Simulation summary

Q: What does DFT (r2SCAN) give for SrRuO3 (space group I4/mcm) (+2% uniaxial strain along [001], other dimensions held) (remark: without LO-TO splitting)?
A: The highest optical phonon frequency at Γ is 647 cm^-1.

Task: estimate the r2SCAN+rVV10 result for NbZnPt2 (space group P4/mmm).
Answer: calculated bandgap energy 0.00 eV

Q: What does PET-OMAD-S (machine-learned potential) give for the indium gallium aluminum antimonide InGa2Al2Sb5 (space group I-4m2, #119)?
A: The Hill-averaged shear modulus G_H is 25.43 GPa, the Young's modulus (Voigt–Reuss–Hill average) is 64.73 GPa, the C11 is 87.09 GPa, the C12 is 19.51 GPa, the C13 is 35.97 GPa and the C33 is 69.96 GPa.

Q: What does MACE-MPA-0 (machine-learned potential) give for Cs2Ag2ZrS3Se (space group P1, #1)?
A: The formation enthalpy is -1.04 eV atom⁻¹.

Q: What does optB88-vdW give for Na8Se3S (space group Pm-3m)?
A: The effective mass of electrons is 0.25 m0.

Q: What does r2SCAN+SOC give for In4GaP4As (space group I-4m2, #119) (P = 1 GPa)?
A: The calculated bandgap energy is 0.91 eV.

Task: estimate the DFT-PBEsol result for intermetallic TaRuCo (space group P63/mmc, #194) (+3% strain applied along the [0001] axis).
Answer: electronic DOS in a window of about ±0.2 eV centered on the Fermi energy 0.661 states/eV per atom, E_strain 14.12 meV/atom and uniaxial tensile stress (negative in compression) 10.96 GPa

Q: What does hybrid DFT (HSE06) give for intermetallic Zr2Sn (space group P63/mmc, #194)?
A: The formation enthalpy is -0.56 eV atom⁻¹.